Simulation summary

4H-silicon carbide, W_Si, substitutional 2a site bonded to 4 C, mean bond length at the site 1.88 Å, atoms exchanged with the pure elemental phases | rev-vdW-DF2 with HSE06 band edges (remark: not checked against measurements) | formation energy with Fermi level in mid gap 4.41 eV | most stable charge with Fermi level in mid gap 1 e
beta-Si3N4 [P63/m], As on N's site, on the 6h site with 3 Si neighbours at a mean 1.74 Å, with the pure elements as reservoirs | r²SCAN with HSE06 band edges (remark: not converged with the cell's size; not checked against measurements) | formation energy with Fermi level in mid gap 6.16 eV | most stable charge with Fermi level in mid gap 0.00 e